Computed values

With ωB97M-V//ωB97X-D3(BJ), we obtain for gaseous HfBr(NMe2)3 (name: bromotris(dimethylamido)hafnium) (remark: not checked against measurements; the ion is at best metastable; a dipole-bound anion wouldn't show in this basis) an electron affinity (adiabatic) of -0.36 eV.
With DD-PBE0 on HSE06 geometries, we obtain for a vacancy on the nitrogen sublattice in w-aluminum nitride (charge -2, spin 1/2, about Cs symmetry, nucleus: Al with 3 N at 1.93 to 1.96 Å, 2.74 Å from the atom with the most spin) (remark: rough, as it's sensitive to the k-mesh; the isotropic part lacks core polarization) an isotropic component of the aluminum-27 hyperfine interaction of 32.1 MHz and a ²⁷Al anisotropic hyperfine constant b (A∥ = a + 2b) of -4.70 MHz.